Calculated properties

Calculations on CsLiO (I4/mmm, No. 139) with DFT (r2SCAN) yield a volume of 24.2 Å³/atom.
With DFT (r2SCAN), we obtain for GeTa2Te4 (C2/c) a volume of 28.0 Å³/atom.